1. MoRu$_{4}$Al$_{3}$ in I4/mmm, Ir dopant on a Ru site ($\mathrm{Ir_{Ru}}$), substitution level 1/16: r2SCAN+rVV10 (remark: doubtful: it includes the strain energy of another functional's geometry) substitution energy E$_{sub}$ -0.66 eV